Computed values

derived from HSE06, and from the study of doping limits (r²SCAN, against HSE06's band edges) run on Zn2ZrTiN4 (Pc) finished: energy difference between the n-type and p-type doping limits = 0.64 eV
DFT-r2SCAN run on Mn2Ni3Ga (Immm) finished: formation energy from the elements = -0.34 eV per atom
DFT-r2SCAN run on CoPtP (Pmn21), (110) surface, no spin finished: E_vac − EF = 4.99 eV
r²SCAN+rVV10 run on Cs4ZnSe3 (P21/m), (10-1) surface finished: γ_surf = 0.23 J/m2
DFT-r2SCAN run on Y3Mn4Fe4ScO16 (P1) finished: theoretical smallest direct band-gap energy Eg,dir = 0.45 eV
DFT-r2SCAN run on PtTi15O32 (Fmmm) finished: density ρ = 4.72 g/cm³, E_compound − E_competing phases = 15 meV per atom, cohesive energy per atom = 6.62 eV per atom
DFT-r2SCAN run on WOs2Ir (Cmcm) finished: B0 = 391 GPa
DFT-r2SCAN run on MnGe (manganese monogermanide) (P6_3/mmc), (10-12)-oriented surface finished: E_vac − EF = 4.85 eV
the study of a defect in HSE06 (with r²SCAN's lattice and size correction) run on LaHfTaO6 (P2_12_12_1), fluorine at the oxygen position (F_{O}) finished: HSE06 donor transition level of the dopant below the conduction-band minimum = 0.49 eV, HSE06 energy separation between the deepest defect level and the nearest band edge = 0.49 eV
DFT-r2SCAN run on (10-11) Mo3S3I surface (R-3) (remark: on (10−11), nearest to Mo and S) finished: r2SCAN E_act for H2O_ads dissociation = 1.11 eV, energy barrier for dissociating gaseous H2O on the surface (r²SCAN) = 0.23 eV, r2SCAN final-state (FS) energy of H2O split into neighbouring adsorbates = 0.14 eV, r²SCAN transition state energy for dissociative chemisorption of H2O = 0.23 eV
DFT-r2SCAN run on (100) Sr4Be4Ge19 surface (I-43m) finished: γ_surf = 0.95 J/m2
DFT-r2SCAN run on (221) Ni2Pd4Cu3In3 surface (P-1), without spin polarization finished: E_vac − EF = 4.64 eV